Computed values

According to RPBE on r2SCAN+rVV10 geometries, one Sn adatom on unsupported monolayer graphene bearing a divacancy in the 555-777 configuration (remark: the same calculation in r2SCAN+rVV10 missed its lab check) has an adsorption energy at the most stable site, relative to the isolated atom (positive = bound) of 1.67 eV, a penetration transition-state energy vs. free atom of 5.78 eV, an energy at the most stable site relative to an adatom on the pristine sheet of -1.70 eV and a ΔE_TS for passing through the sheet (ref. adatom on pristine sheet) of 5.75 eV.
According to HSE06+rVV10 on r2SCAN+rVV10 geometries, Ru adatom on substrate-free graphene with a nanopore of four missing atoms (one C and its three nearest neighbours) (remark: the same calculation in r2SCAN+rVV10 missed its lab check) has an adsorption energy at the most stable site, relative to the isolated atom (positive = bound) of 5.36 eV and an energy at the most stable site relative to an adatom on the pristine sheet of -4.00 eV.
At the r2SCAN+rVV10 level, single Ir atom on freestanding pristine monolayer 1T-HfSe2 (remark: this method missed its lab check) shows an adsorption energy at the most stable site, relative to the isolated atom (positive = bound) of 4.88 eV, a penetration transition-state energy vs. free atom of -3.79 eV, an E_f at the lowest-energy site (μ_Ir = bulk Ir) of 2.70 eV and a saddle-point energy for Ir permeation through the sheet, relative to bulk Ir of 3.80 eV.
According to rev-vdW-DF2 on r2SCAN+rVV10 geometries, single Ti atom on free-standing monolayer 1H-MoTe2 with one Te of the top layer substituted by O (remark: the same calculation in r2SCAN+rVV10 missed its lab check) has an adsorption energy at the most stable site, relative to the isolated atom (positive = bound) of 5.50 eV, a penetration transition-state energy vs. free atom of -1.75 eV, an energy at the most stable site relative to an adatom on the pristine sheet of -3.54 eV and a ΔE_TS for passing through the sheet (ref. adatom on pristine sheet) of 0.22 eV.
At the HSE06+rVV10 on r2SCAN+rVV10 geometries level, Al adatom on free-standing N-doped monovacancy graphene, with the 3 atoms around the C vacancy replaced by N (remark: the same calculation in r2SCAN+rVV10 missed its lab check) shows an adsorption energy at the most stable site, relative to the isolated atom (positive = bound) of 5.77 eV, a penetration transition-state energy vs. free atom of -3.98 eV, an energy at the most stable site relative to an adatom on the pristine sheet of -4.63 eV and a ΔE_TS for passing through the sheet (ref. adatom on pristine sheet) of -2.84 eV.
At the r2SCAN+rVV10 level, Cu adatom on freestanding 1H-MoS2 (monolayer) with one Mo atom substituted by Re (remark: this method missed its lab check) shows an adsorption energy at the most stable site, relative to the isolated atom (positive = bound) of 1.87 eV, a penetration transition-state energy vs. free atom of 1.43 eV, an E_f at the lowest-energy site (μ_Cu = bulk Cu) of 2.26 eV, a saddle-point energy for Cu permeation through the sheet, relative to bulk Cu of 5.57 eV, an energy at the most stable site relative to an adatom on the pristine sheet of -0.09 eV and a ΔE_TS for passing through the sheet (ref. adatom on pristine sheet) of 3.21 eV.
At the r2SCAN meta-GGA level, a pair of substitutional Si and F atoms on the Cu sublattice of Cu (space group No. 225) (108-atom host supercell) (remark: this method missed its lab check on indium's pairs in Cu and Ag) shows a binding energy (most stable structure identified, positive for attraction and negative for repulsion) of 0.118 eV.
At the r2SCAN+rVV10 level, one V atom on free-standing pristine monolayer GaS (remark: this method missed its lab check) shows an adsorption energy at the most stable site, relative to the isolated atom (positive = bound) of 2.24 eV, a penetration transition-state energy vs. free atom of -0.70 eV, an E_f at the lowest-energy site (μ_V = bulk V) of 2.67 eV and a saddle-point energy for V permeation through the sheet, relative to bulk V of 4.21 eV.